{"compound": "B2PAs", "space_group": "I-42d", "system": "-3% uniaxial strain along [110]", "method": "r2SCAN meta-GGA", "energy relative to the unstrained cell [meV/atom]": 13.52, "uniaxial stress, positive in tension [GPa]": -11.73}